First-principles data

[r2SCAN-L] In2Al5As6Sb [Cm], substitutional tin impurity at the aluminum site (Sn_Al) (site 1 of 5), 1 of 10 replaced (remark: doubtful: it includes the strain energy of another functional's geometry): substitution energy = 1.70 eV